Simulation summary

Q: What does DFT-r2SCAN give for AlIn₂N₃ (Imm2)?
A: The polycrystalline transverse sound velocity is 3.529 km s⁻¹ and the Debye temperature from elastic constants is 490.6 K.

Task: estimate the DFT-r2SCAN result for MgHgZn₂Te₄ (P3m1).
Answer: cell volume per atom 31.5 Å³ per atom

Task: estimate the DFT-HSE06 result for CsH₂I (Pmmn) ((001) in-plane biaxial strain of +1.6%).
Answer: calculated energy band gap 5.46 eV

Task: estimate the TASK result for K2CuIrH6 (P-3m1) (+0.5% biaxial strain in the (0001) plane).
Answer: calculated smallest direct gap 2.792 eV

Task: estimate the PET-MAD-S 1.6 (machine-learned potential) result for Hf₄AuGa (I422).
Answer: lowest Γ-point phonon frequency excluding acoustic modes (imaginary reported as negative) 84.57 1/cm

Task: estimate the r²SCAN+D3(BJ) result for Ca₂AuAs (Fm-3m).
Answer: cell volume per atom 23.1 Å³ per atom

Task: estimate the DFT-r2SCAN result for Cs₃NaAuI₂Cl (Pm).
Answer: cell volume per atom 48.8 Å³ per atom

Task: estimate the DFT-r2SCAN result for FrRb₂TaO₄ (I-42m) ((001) in-plane biaxial strain of +2%).
Answer: cell volume per atom 24.3 Å³ per atom

Q: What does DFT-PBEsol give for CdSiO₃ (R-3)?
A: The static dielectric constant κ is 12.4.

Q: What does r²SCAN+D3(BJ) give for bcc SF₆ (Im-3m) (at 4 GPa)?
A: The calculated smallest direct gap is 7.445 eV.

Task: estimate the DSH result for SrAl2S4 (I422) (+1.6% biaxial strain in the (110) plane, other dimensions held).
Answer: calculated smallest direct gap 5.841 eV

Q: What does DFT-PBEsol give for NiCo₂Si₂ (P3m1)?
A: The resistivity ρ at 300 K is 16.5 μΩ-cm.

Task: estimate the r²SCAN+D3(BJ)-ATM result for CuAlGaO4 (Imma) (remark: doubtful: the cells may differ in a second way, such as a distortion that only some of them made, so their differences needn't come from the stated change).
Answer: cell volume per atom 9.7 Å³ per atom

Q: What does DFT-r2SCAN give for Ba₂ZrGeO₆ (P4/mmm)?
A: The E_form is -3.02 eV/atom.

Task: estimate the DFT-PBEsol result for MgCaO2 (R-3m) (-2.4% biaxial strain in the (0001) plane).
Answer: strain-induced change in total energy 12.45 meV atom⁻¹ and average of the two in-plane principal stresses (tension taken as positive) -7.558 GPa

Task: estimate the vdW-DF2 result for Li₂IrGa (F-43m).
Answer: density of states within about 0.2 eV of the Fermi energy 0.316 states/eV per atom, mean Fermi speed 7.490 10⁵ m/s, intraband plasma frequency ωp (isotropic average) 5.918 eV and direction-averaged resistivity scaling figure of merit (ρ0λ) 11.31 10⁻¹⁶ Ω m²